Calculated properties

Q: What does r2SCAN+rVV10 with HSE06 band edges give for the orthorhombic BaTiO3 (010)/Bi2Al4O9 (010) heterointerface?
A: The valence offset (film less substrate) is 0.318 eV and the conduction offset (film less substrate) is -0.0262 eV.

Task: estimate the r2SCAN+rVV10 result for Cs2P3 (001) covered by BaNiO3 (11-20).
Answer: work of separation 0.514 J/m², shortest distance across 2.85 Å and interface dipole 2.86 eV

Q: What does r2SCAN+rVV10 give for stannite Cu2CdGeTe4?
A: The bulk modulus is 54 GPa.

Task: estimate the r2SCAN+rVV10 result for Pm-3m KZnF3(110) on P42/mnm SnO2(110), fit 2.
Answer: work of separation 1.48 J/m², shortest distance across 1.97 Å and interface dipole -0.885 eV